{"formula": "LiSi2As3", "sg": "Cmc21", "xc": "r²SCAN", "ion-clamped dielectric constant (r²SCAN)": 9.89}
{"formula": "NaRhGeO4", "sg": "Pmmn", "xc": "r²SCAN", "lattice thermal conductivity κa at 300 K from r2SCAN BTE calculations [W/m·K]": 2.17, "lattice thermal conductivity along the b axis at 300 K (BTE, r2SCAN) [W/m·K]": 13.90, "c-axis lattice thermal conductivity at 300 K from the Boltzmann transport equation with r2SCAN [W/m·K]": 15.56, "phonon mean free path at 50% cumulative lattice thermal conductivity at 300 K (BTE, r2SCAN) [nm]": 23.3, "average LTC at 300 K excluding isotope scattering, from r2SCAN Boltzmann transport calculations [W/m·K]": 10.83, "relative weight of four-phonon processes in the scattering of heat-conducting phonons at 300 K (r2SCAN Boltzmann transport) [%]": 12.6}
{"formula": "ZnGa2SnP4", "sg": "I-4", "xc": "DD-RSH-CAM with spin-orbit coupling", "calculated excess of the smallest direct bandgap over the fundamental bandgap at the DD-RSH-CAM level [eV]": 0.08}
{"formula": "Ti3VB6", "sg": "Amm2", "xc": "r²SCAN", "volume per atom [Å^3/atom]": 9.0}